{"compound": "wz-GaN with a cation-site Sc concentration of 45.8%", "system": "single-domain, fully relaxed Ga26Sc22N48 supercell, one special quasi-random structure", "method": "r²SCAN+rVV10", "remark": "this method missed its lab check", "piezoelectric strain coefficient d33 [pm/V]": 26.2, "piezoelectric strain coefficient d31 [pm/V]": -9.5, "piezoelectric strain coefficient d15 [pm/V]": -2.9, "d33,f of a substrate-clamped film along the c axis [pm/V]": 12.45}